Simulation summary

a-InGaZnO4 (low density, 5.24 g/cc), Zn atom (bonded to 4 O; 3.60 Å from the defect) at interstitial H (charge +1; as a hydroxyl; nearest metals Zn at 2.4 Å, In at 2.5 Å, In at 2.7 Å, In at 2.7 Å and Zn at 3.6 Å) by r²SCAN (remark: such values missed their lab check; a learned potential made the glass) => C_Q (e²qQ/h) of ⁶⁷Zn -22.1 MHz, asymmetry parameter of the nuclear quadrupole interaction 0.38
a-In–Ga–Zn–O with cation ratio In:Ga:Zn = 1:3:2, Zn atom (bonded to 4 O at 1.95 to 2.02 Å), defect-free, quenched sample 1 by r²SCAN (remark: such values missed their lab check; a learned potential made the glass) => C_Q (e²qQ/h) of ⁶⁷Zn 23.6 MHz, asymmetry parameter of the nuclear quadrupole interaction 0.33